## C16H13NO5 [P-1, #2]
r²SCAN+rVV10 results
formation energy: -0.16 eV per atom

## SrMgRu2O8 [P-3m1, #164]
DFT (r2SCAN) results
formation energy: -1.62 eV per atom

## CaPdGa2Si [Cmcm, #63]
DFT (r2SCAN) results
formation energy: -0.63 eV per atom

## Ca14LaMg [P4/mmm, #123]
DFT (r2SCAN) results
formation energy: 0.02 eV per atom

## Ba3PtP [P21/c, #14]
r²SCAN+rVV10 results
formation energy: -0.96 eV per atom

## Ce5AsS4 [I4/mmm, #139]
DFT (r2SCAN) results
formation energy: -2.23 eV per atom

## Ca4Pd2Ag [Cm, #8]
DFT (r2SCAN) results
formation energy: -0.49 eV per atom

## LaYPtAg [F-43m]
DFT (r2SCAN) results
formation energy: -0.72 eV per atom